Calculated properties

r2SCAN+rVV10 predicts that the 237Np Mössbauer parameters of KPdNpSe3 in Cmcm has a Np Mössbauer isomer shift with respect to NpAl2 of 3 mm/s.
HSE06 gives Fr2ThI6 in Fm-3m a calculated minimum direct band gap of 3.87 eV, a calculated fundamental gap including spin–orbit effects of 3.60 eV and a calculated Eg^dir (with SOC) of 3.60 eV.
r²SCAN predicts that SrMgIn in C2/m has a NN Mg–In separation of 2.95 angstrom and a NN Sr–In separation of 3.52 angstrom.
r²SCAN gives NbVSi4 in P2 (remark: metallic, and in good metals electrons carry most of the heat) a K/G of 1.20, a speed of longitudinal sound waves of 8.62 km s⁻¹, a transverse elastic wave velocity vt of 5.41 km s⁻¹, a vm of 5.96 km s⁻¹, a Debye temperature TD of 743 K and a minimal lattice thermal conductivity (k_min) of 1.9 W/(m K).
HSE06 predicts that NaAg2PuBr6 in R-3 has a calculated E_gap of 3.27 eV.
r2SCAN+rVV10 predicts that YAsTe in Pnma has a bulk modulus B of 64 GPa.
HSE06 gives SrCd3O4 in Cmmm a calculated minimum direct band gap of 1.43 eV and a calculated fundamental gap including spin–orbit effects of 1.43 eV.
HSE06 predicts that LiAg2GaF6 in P21/c has a calculated E_gap of 4.18 eV.
r2SCAN+rVV10 predicts that CdSb2S3Br2 in C2/m has a cell volume per atom of 26.4 Å^3/atom.
r²SCAN predicts that NaDyPd6O8 in Pm-3 has a NN Pd–O separation of 2.04 angstrom, a NN Dy–O separation of 2.40 angstrom and a NN Na–O separation of 2.58 angstrom.
r²SCAN gives TaRh in P4/mmm a ΔEf of -0.50 eV per atom.
r²SCAN gives V3Mn in Cmcm a CIELAB lightness L* of 79, an a* of 1, a CIELAB b* (+ yellow, − blue) of 3 and a colour coordinate C* (CIELAB) of 3.
r²SCAN gives Pr2(CN2)3 in C2/m a m*_DOS (electrons) of 2.0 m0, an effective DOS Nc (T = 300 K) of 7.2e+19 cm⁻³, a ΔE to next CB of 1.09 eV, a hole effective mass of 2.2 m0, an effective hole mass for density of states calculations of 4.3 m0 and an effective DOS Nv (T = 300 K) of 2.2e+20 cm⁻³.
r²SCAN predicts that RaCe2EuO6 in Pmc21 has a mean atoms-in-molecules (AIM) charge on Ra of 1.58 e, a mean atoms-in-molecules (AIM) charge on Ce of 2.28 e, a mean atoms-in-molecules (AIM) charge on Eu of 1.79 e and a mean atoms-in-molecules (AIM) charge on O of -1.32 e.
r2SCAN+rVV10 gives CaY4Bi5 in Immm a position of the reflectivity dip of 520 nm and a R at the reflectance dip of 32 %.
r²SCAN predicts that CoCu in P3m1 has a Co 3d orbital occupancy per atom of 7.8, an occupied Co 3d band centre relative to EF of -2.81 eV, a Cu 3d orbital occupancy per atom of 9.8 and an occupied Cu 3d band centre relative to EF of -3.08 eV.
HSE06 gives Sn3(PO4)2 in C2/c a calculated E_gap of 3.39 eV.
r²SCAN predicts that Mg5ZnGa in P4/mmm has a CIELAB lightness L* of 91, an a* of 2, a CIELAB b* (+ yellow, − blue) of 0.00 and a colour coordinate C* (CIELAB) of 2.
r²SCAN predicts that Tl4CaCdO8 in R3m has a fraction of incident sunlight absorbed by an opaque specimen of 81 %, a visible transmittance T_vis at a film thickness of 10 nm of 70 %, an energy width ΔE of the hyperbolic window of 0.00 eV and a mean imaginary dielectric constant ε₂ due to interband transitions at wavelengths of 800 to 2500 nm of 1.4.
r²SCAN predicts that Pd6CuGa5 in P2/m has an abs. cross section per particle volume (small sphere in water, 400–700 nm) of 32 μm²/μm³ and an abs. cross section per particle volume (small sphere in water, 700–1350 nm) of 3.1 μm²/μm³.
r²SCAN gives Rb2PaPuO6 in P4/mmm an ab-plane hole mass of 18 m0.
r²SCAN gives Ti4ZnAlO2 in P-6m2 a cell volume per atom of 12.8 Å^3/atom.
r2SCAN+rVV10 predicts that C32H20B2F20P2 in P-1 has a C 2p orbital occupancy per atom of 2.6, a barycentre of the filled part of the C 2p band referenced to the valence band edge Ev of -5.09 eV, a H 1s orbital occupancy per atom of 0.7, a barycentre of the filled part of the H 1s band referenced to the valence band edge Ev of -4.82 eV, a B 2p orbital occupancy per atom of 2.3 and a barycentre of the filled part of the B 2p band referenced to the valence band edge Ev of -3.27 eV.
r2SCAN shifted to the HSE06 gap with spin–orbit coupling predicts that CsAt in Pm-3m has a direct optical absorption onset E_onset at 10 μm⁻¹ of 3.98 eV, a direct contribution to the absorption coefficient at 589 nm of 0.00 per μm and an ideal solar cell efficiency for a 0.5 μm thick absorber with direct absorption only of 2.8 %.